The (110) face of Zn2PAt (I-42d) (d_slab = 8.5 Å) was studied in HSE, where its E_vac − E_CBM equals 3.34 eV.

RuCo2Cu (R3m) was studied in MS1 (remark: doubtful: it includes the strain energy of another functional's geometry), where its formation energy from the elements equals 0.11 eV/atom.

Within r2SCAN+rVV10+SOC, a nanosheet of Bi2SbGaTe6 (Pm) (2 monolayers) (remark: doubtful) is found to have an E_vac − E_CBM of 4.95 eV.

S substituting for Se (site 1 of 2) in MgScSe2 (R3m) (1 in 14) was studied in PET-OMAD-S (machine-learned potential), where its energy of substitution equals -0.39 eV.

Within r²SCAN, the (101) face of Fe4Co3 (I4/mmm) (d_slab = 8.3 Å) is found to have a mean NN distance of 2.394 Å, a film thickness (nucleus to nucleus) of 7.844 Å and a shortest interatomic distance of 2.357 Å.

Within GGA-PBEsol, the (100) face of Cd3Zn2SeTe4 (I-4m2) (d_slab = 8.8 Å) is found to have a computed band gap of 1.29 eV.

A neutral V_Rh center (site 1 of 2) in Rh3Pt (I4/mmm) (32-atom supercell, Pt-rich conditions) was studied in HSE (remark: doubtful: it includes the strain energy of another functional's geometry), where its defect formation energy equals 1.87 eV.

Within TM, the (001) face of VW2 (I4/mmm) (d_slab = 4.6 Å) (remark: doubtful: it includes the strain energy of another functional's geometry) is found to have a γ_surf of 4.64 J/m².

Within r²SCAN, a neutral V_P center in isokite (CaMgPO4F) (48-site supercell) is found to have a total magnetization of the cell of 1 Bohr magnetons and a maximum atom-resolved spin moment of 0.560 Bohr magnetons.

Within r²SCAN, an As_S center in uranium oxysulphide (P4/nmm) (1 of 8 replaced) (remark: doubtful) is found to have an electronic DOS in a window of about ±0.4 eV centered on the Fermi energy of 0.677 states/eV per atom and a spin polarization ratio near the Fermi energy of 95.90 %.

P substituting for As in CuGeAsS (R3m) (12.5% P) was studied in r²SCAN, where its electronic DOS in a window of about ±0.4 eV centered on the Fermi energy equals 0.091 states/eV per atom.

The (110) surface of B2NP (Pmc21) (12.5 Å film) was studied in HLE17, where its ionisation energy equals 6.49 eV.

Within AM05, Ti3In3Al2 (P-62m) (remark: doubtful: it includes the strain energy of another functional's geometry) is found to have a formation energy from the elements of -0.23 eV/atom.

Zr substituting for V in MgVO2 (I41/amd) (1 in 8) was studied in GGA-PBEsol (remark: doubtful: the moment doesn't fit the electron count, so bands are partly filled on this k-mesh), where its total magnetization of the cell equals 2.399 Bohr magnetons and its maximum atom-resolved spin moment equals 1.970 Bohr magnetons.

A neutral V_Te center (site 1 of 3) in Hg6SeTe5 (P2) (24-atom supercell, referenced to the pure elements) was studied in r²SCAN, where its defect formation energy equals 1.06 eV.

Within PET-OMat-S (machine-learned potential), the (100) face of Ag2Sn (I4/mmm) (d_slab = 5.5 Å) is found to have a γ_surf of 0.58 J/m².

Within HSE, an In_Si center (site 2 of 3) in Sn3Si5Ge8 (I-4) (1 of 10 replaced) is found to have a computed width of the largest electronic gap close to E_F of 0.501 eV and a computed HOMO-LUMO gap of 0.000 eV.

Within r²SCAN, a Pb_V center in L12 VPd3 (1 of 8 replaced) (remark: not the ground state; doubtful) is found to have an energy of substitution of -0.19 eV.

A nanosheet of HPbOI was studied in TASK, where its E_vac − E_CBM equals 1.90 eV.

Within r2SCAN+SOC, RhCu4Zn5 (P4/mmm) (remark: doubtful: it includes the strain energy of another functional's geometry) is found to have a formation energy from the elements of -0.18 eV/atom.

A Zn_Ni center in L12 PtNi3 (Pm-3m) (1 of 24 replaced) was studied in r²SCAN, where its electronic DOS in a window of about ±0.4 eV centered on the Fermi energy equals 1.093 states/eV per atom, its spin polarization ratio near the Fermi energy equals -70.51 %, its total magnetization of the cell equals 21.44 Bohr magnetons and its maximum atom-resolved spin moment equals 0.931 Bohr magnetons.

Within r²SCAN, the (101) face of HfNb2N (P4/nmm) (d_slab = 9.3 Å) is found to have a mean NN distance of 2.305 Å, a film thickness (nucleus to nucleus) of 8.085 Å and a shortest interatomic distance of 2.058 Å.

Within HSE, a neutral V_O center (site 2 of 2) in Hf4O (R-3) (30-atom supercell, O-rich conditions) (remark: doubtful: it includes the strain energy of another functional's geometry) is found to have a defect formation energy of 5.92 eV.

Within vdW-DF3-opt2, a neutral V_W center (next to 3 Nb and 5 W) in NbW2 (P-3m1) (36-atom supercell, Nb-rich conditions) (remark: doubtful: it includes the strain energy of another functional's geometry) is found to have a defect formation energy of 4.05 eV.

A neutral Ga_As center (site 3 of 4) in Ga3B5N4As4 (Cm) (32-site supercell) was studied in r²SCAN, where its average outward displacement of the defect's nearest neighbors equals 0.203 Å and its maximum atomic displacement in the host lattice equals 0.351 Å.

A neutral V_Zr center in ZrS2I2 (C2/m) (30-site supercell) was studied in r²SCAN, where its total magnetization of the cell equals 1.974 Bohr magnetons and its maximum atom-resolved spin moment equals 0.375 Bohr magnetons.

Within PET-MAD-S 1.6+D3(BJ) (machine-learned potential), Ga6P5As (P31m) is found to have a bulk elastic modulus of 80 GPa.

A nanosheet of InSiTe3 was studied in HSE, where its computed width of the largest electronic gap close to E_F equals 1.525 eV and its computed HOMO-LUMO gap equals 1.525 eV.

Within GGA-PBEsol, the (11-20) surface of Pd2NiAu (R-3m) (4.1 Å film) is found to have a magnetic moment per atom of 0.38 μB per atom.

A nanosheet of Re2SSeTe2 (P-1) (3 monolayers) was studied in optB88-vdW, where its ionisation energy equals 5.00 eV.

Within r²SCAN, BaLa2Zn3 (P4/mmm) is found to have a unit cell dimension a of 3.849 Å, a unit cell dimension c of 11.60 Å, a density of 5.908 g/cm^3, a mean NN distance of 3.278 Å and a shortest interatomic distance of 3.211 Å.

Within HSE, the (100) surface of AgInS2 (Pna21) (7.0 Å film) is found to have a γ_surf of 0.38 J/m².